Computed values

| Compound | Space group | Functional | Result |
|---|---|---|---|
| HgCdS2 | R-3m | r2SCAN+rVV10 | minimum Hg–S interatomic distance 2.31 Å; minimum Cd–S interatomic distance 2.69 Å |
| NH5FeBP2O9 | P21/c | r2SCAN+U | minimum H–O interatomic distance 0.96 Å; minimum N–H interatomic distance 1.02 Å; minimum B–O interatomic distance 1.46 Å; minimum P–O interatomic distance 1.51 Å; minimum Fe–O interatomic distance 1.95 Å |
| W7V | P4/mmm | r²SCAN | minimum V–W interatomic distance 2.72 Å; smallest tungsten–tungsten separation d_min 2.72 Å |
| Al3La2 | Cmce | r²SCAN | smallest aluminum–aluminum separation d_min 2.70 Å; minimum La–Al interatomic distance 3.27 Å |
| Ru2NiY3 | P4/mmm | r²SCAN | minimum Y–Ru interatomic distance 2.90 Å; minimum Y–Ni interatomic distance 2.93 Å |
| manganese tetrafluoride | P42/mnm | r2SCAN+U+rVV10 | minimum Mn–F interatomic distance 1.71 Å |
| GaPdIrHf | F-43m | r²SCAN | minimum Hf–Ir interatomic distance 2.75 Å; minimum Hf–Pd interatomic distance 2.75 Å; minimum Ir–Ga interatomic distance 2.75 Å |
| BaPaS3 | Pnma | r2SCAN+rVV10 | minimum Pa–S interatomic distance 2.71 Å; minimum Ba–S interatomic distance 3.14 Å |
| In2Zn9Y3 | Immm | r²SCAN | smallest zinc–zinc separation d_min 2.47 Å; minimum Zn–In interatomic distance 2.66 Å; minimum Y–Zn interatomic distance 3.02 Å |
| Fe9W2Sc | R-3m | r²SCAN | smallest iron–iron separation d_min 2.38 Å; minimum W–Fe interatomic distance 2.74 Å; minimum Sc–Fe interatomic distance 2.78 Å |
| Au8Ag2Sc | C2/m | r²SCAN | minimum Ag–Au interatomic distance 2.89 Å; smallest gold–gold separation d_min 2.89 Å; minimum Sc–Au interatomic distance 2.89 Å |
| NiYLiGe | F-43m | r²SCAN | minimum Li–Ge interatomic distance 2.72 Å; minimum Li–Y interatomic distance 2.72 Å; minimum Y–Ni interatomic distance 2.72 Å |
| Pt8Mg2As | P4/mmm | r²SCAN | minimum Pt–As interatomic distance 2.53 Å; smallest platinum–platinum separation d_min 2.77 Å; minimum Mg–Pt interatomic distance 2.78 Å |
| WTiMg2La2Ba2O12 | P-3m1 | r²SCAN | minimum W–O interatomic distance 1.92 Å; minimum Ti–O interatomic distance 1.93 Å; minimum Mg–O interatomic distance 2.00 Å; minimum La–O interatomic distance 2.66 Å; minimum Ba–O interatomic distance 2.82 Å |
| ZnMgLi2As2 | P-4m2 | r²SCAN | minimum Li–As interatomic distance 2.58 Å; minimum Zn–As interatomic distance 2.58 Å; minimum Mg–As interatomic distance 2.65 Å |
| Al2Pd6Sr3 | Im-3m | r²SCAN | minimum Pd–Al interatomic distance 2.61 Å; minimum Sr–Pd interatomic distance 3.11 Å |
| AuMn4Zr5 | P4/mmm | r²SCAN | minimum Zr–Mn interatomic distance 2.92 Å; minimum Zr–Au interatomic distance 3.00 Å |
| ordered Rb3As0.5P0.5 | P-6m2 | r2SCAN+rVV10 | minimum Rb–As interatomic distance 3.44 Å; minimum Rb–P interatomic distance 3.44 Å; smallest rubidium–rubidium separation d_min 3.50 Å |
| PdCuSrF6 | P312 | r²SCAN | minimum Cu–F interatomic distance 2.03 Å; minimum Pd–F interatomic distance 2.17 Å; minimum Sr–F interatomic distance 2.44 Å |
| Cu2LuCeO2Te2 | P4mm | r²SCAN | minimum Lu–O interatomic distance 2.24 Å; minimum Ce–O interatomic distance 2.36 Å; minimum Cu–Te interatomic distance 2.64 Å |
| Al3Au6Ca | P1 | r²SCAN | minimum Au–Al interatomic distance 2.48 Å; minimum Ca–Au interatomic distance 3.04 Å |
| RuAg3Cl7 | Cm | r2SCAN+rVV10 | minimum Ru–Cl interatomic distance 2.32 Å; minimum Ag–Cl interatomic distance 2.53 Å |
| ZnCuNiY | R3m | r²SCAN | minimum Ni–Zn interatomic distance 2.43 Å; minimum Cu–Zn interatomic distance 2.47 Å; minimum Y–Ni interatomic distance 2.74 Å |
| AgKB2Br8 | R-3 | r2SCAN+rVV10 | minimum B–Br interatomic distance 2.01 Å; minimum Ag–Br interatomic distance 2.88 Å; minimum K–Br interatomic distance 3.57 Å |